DFT results

With vdW-DF-cx, we obtain for Be2GeSiAsP3 in P1 (remark: doubtful: it includes the strain energy of another functional's geometry) a ΔE_f of -0.30 eV/atom.